Crystal  Symmetry  Case  Theory  Result  expt.
orthorhombic SrLuScO4  Cmc21, no. 36  -  r2SCAN  formation energy -3.60 eV/atom  -
cubic Th3InC  Pm-3m, no. 221  wavelength: 450, thickness: 10  PBEsol, from the optical spectrum  Drude plasma frequency 4.32 eV  -
orthorhombic InGaS3  Ama2, no. 40  -  r2SCAN+rVV10  effective hole mass mh* along the direction of largest mass 3.57 m_0; splitting between the top two valence bands at the VBM 0.62 eV; minimum interband spacing to the next-higher band over near-edge electron states 0.63 eV; smallest separation ΔE_min to the next band for near-edge hole states 0.33 eV; splitting between the spin-up and spin-down conduction band minima 0.00 eV; magnitude of the exchange splitting of the valence band edge 0.00 eV  -
B1 aluminum nitride  -  -  r2SCAN  density ρ 4.14 g/cc; energy above the convex hull of competing phases 168 meV atom⁻¹; energy of cohesion 5.65 eV/atom  AlN (P63mc): density 3.3 g/cm³ (ceramic, AlN > 97%), cohesive energy 267.8 kcal/mol